formula; system; functional; remark; result
low-cristobalite SiO2(101) (single-silanol coverage: 4.9 nm⁻²); "band of the Si-O stretch of OH bonded to Si (mixed with the motion of the slab's own bonds; 2 modes per cell) at the reacting site after the step Hf-O-H* + SiCl4 → Hf-O-SiCl3* + HCl (earlier: HfCl4 binds at O-H and loses Cl as HCl, then H2O replaces the grafted group's Cl with OH, releasing HCl (three times)), 1.6 nm² cell"; rev-vdW-DF2; "such values missed their lab check in r2SCAN+rVV10; the product may have lower forms"; harmonic wavenumber (intensity-weighted mean) 927 cm-1
bare Si(001) slab with the (2×1) reconstruction; band of the Si-H stretch of SiH bonded to two Si and Sn (one mode per cell) at the reacting site after the step SiH4(g) → SiH3* + H* (at the two atoms of one dimer (bare Si and bare Sn)), 2.4 nm² cell; DFT (PBEsol); the product may have lower forms; harmonic wavenumber 2094 cm-1